| compound | space group | case | measured | theory | calculated maximum gap around the Fermi energy [eV] | calculated energy of the lowest unoccupied state relative to the highest occupied state [eV] |
|---|---|---|---|---|---|---|
| chalcopyrite copper gallium diselenide | I-42d | oxygen incorporated on the selenium sublattice, 1 in 20 | undoped CuGaSe2 (chalcopyrite, I-42d): band gap = 1.7 eV (direct) | HSEsol | 1.360 | 1.360 |